DFT results

compound, space group, theory, remark, magnetic moment per atom [μ_B/atom]
O4 Sr2 Zr1, "Cmce, orthorhombic", r²SCAN+rVV10, -, 0.00
Mg3 Rh1, "P6₃cm, hexagonal", r2SCAN, -, 0.00
Li2 O6 Te1 Ti1, "R3̄, rhombohedral", r2SCAN, -, 0.00
Bi2 K1 O6 Sr1, "Pmc2₁, orthorhombic", PBEsol, -, 0.00
B3 O6 Sb1, "C2, monoclinic", r2SCAN, -, 0.00
CaFe2O4-type BaGd₂O₄, -, r2SCAN, -, 0.00
Co1 I1 Te1, "Pmmn, orthorhombic", r²SCAN+rVV10, the magnetic order is undecided, 0.00
CsCl-type PdIn, -, PBE, -, 0.00
C1 N3 Na1 Si1, "Pca2₁, orthorhombic", r2SCAN, -, 0.00
Sr2FeO4, I4/mmm, r²SCAN+U, the magnetic order is undecided, 0.57
H1 Li1 O1, "P2₁2₁2₁, orthorhombic", r2SCAN, -, 0.00
Ba1 Bi4 Th1, "Cmcm, orthorhombic", r²SCAN+rVV10, -, 0.00
YPd2Sb, Fm-3m, PBEsol, -, 0.00
As2 La3 Sb1, "P3̄m1, trigonal", r²SCAN+rVV10, -, 0.00
B4 Eu1 La1 Ru6, "Pmmm, orthorhombic", r2SCAN, the magnetic order is undecided, 0.45
Zr7N8, Fm-3m, r²SCAN+rVV10, -, 0.00
BaPbTi2O6, Pmm2, r2SCAN, -, 0.00
Al2CO, Pmc21, r²SCAN+rVV10, -, 0.00
B1 Cs1 K2 N2, "I4/mmm, tetragonal", r2SCAN, -, 0.00
Ba1 N8 Na2 V4, "P4mm, tetragonal", r2SCAN, -, 0.00
Al1 Cu2 Ga1 Mg2, "Ama2, orthorhombic", r2SCAN, -, 0.00
Cl3 Ga1 Mg1, "R3̄, rhombohedral", r²SCAN+rVV10, -, 0.00
Ge1 Ni4 Sm1, "Cmmm, orthorhombic", r2SCAN, 4f moments left out, 0.00
Li1 N2 Pa1, "Fm3̄m, cubic", r²SCAN+rVV10, -, 0.00
NbBrCl, F-43m, HSE06+D3, -, 0.00
Zr11Te8, P2/m, r²SCAN+rVV10, -, 0.00
Si3 V3 W2, "P3, trigonal", r2SCAN, -, 0.00
Ba1 Co2 Si2, "I4/mmm, tetragonal", PBE, -, 0.00
Mo1 P2 Ru2 Zr1, "Pmn2₁, orthorhombic", PBEsol, -, 0.00
half-Heusler VRuSb, F-43m, r²SCAN+rVV10, -, 0.00
Ca2AcMg4Ge4, Immm, r2SCAN, -, 0.00
Ca2 H2 Mg1 O2, "I4/mmm, tetragonal", r²SCAN+rVV10, -, 0.00